The point defect S_{O} in baddeleyite-type hafnium dioxide (Wyckoff position 4e, coordinated by 3 Hf and 1 O at an average distance of 2.19 Å) was studied in DD-RSH-CAM, where its ε(+2/+4) − Ev equals 2.23 eV, its Ec − ε(+2/+4) equals 4.56 eV, its ε(0/+2) − Ev equals 2.74 eV, its Ec − ε(0/+2) equals 4.04 eV, its ε(−2/0) − Ev equals 6.35 eV and its Ec − ε(−2/0) equals 0.43 eV.